Calculated properties

Ag2HgSnTe4(110) [I-42m, tetragonal], HgSnTe2-terminated, with Ag2Te2 beneath / r2SCAN+rVV10 / work function φ 5.21 eV
TaNb5 [Cmmm], (110) surface, ending in Nb over Nb and Ta / r²SCAN / work function φ 3.85 eV